ordered CdGeAs1.5P0.5 (space group C2, monoclinic), Lu-for-Cd substitution; a hydrogen-like model (on r2SCAN+rVV10's band mass) (remark: a hydrogen-like estimate); EC − ED (HSE06): 0.00 eV; ionisation energy of the defect's deepest level with respect to the nearer band edge (HSE06): 0.00 eV